DFT results

When an O atom (of a hydroxyl; neighbours Zn at 1.99 Å (which has 4 O), Zn at 2.00 Å (4 O), Zn at 2.15 Å (4 O); H at 0.987 Å; 0.99 Å from the defect) at interstitial H (charge +1; as a hydroxyl; nearest metals Zn at 2.3 Å, Zn at 2.5 Å, Zn at 2.5 Å, In at 2.6 Å and Zn at 2.7 Å) in amorphous indium zinc oxide with an atomic In:Zn ratio of 1:2 is calculated with r2SCAN with half a core hole (remark: such values missed their lab check; a learned potential made the glass), the O K-edge XAS onset shift vs. the same atom in the defect-free structure is 2.19 eV and the O K-edge NEXAFS centroid shift referenced to the same atom without the defect is 1.63 eV. We ran LAK with a full core hole on r2SCAN geometries on an O atom (of a hydroxyl; neighbours Ga at 1.85 Å (which has 4 O), Zn at 2.01 Å (5 O); H at 0.966 Å; 0.97 Å from the defect) at interstitial H (charge +1; as a hydroxyl; nearest metals Ga at 2.5 Å, Zn at 2.6 Å, Ga at 2.8 Å, Ga at 3.4 Å and Zn at 3.5 Å) in amorphous gallium zinc oxide with an atomic Ga:Zn ratio of 5:1 (remark: such values missed their lab check; a learned potential made the glass; includes a lasting rearrangement of the glass) and found that its O K-edge XAS onset shift vs. the same atom in the defect-free structure is 2.06 eV and its O K-edge NEXAFS centroid shift referenced to the same atom without the defect is 0.92 eV.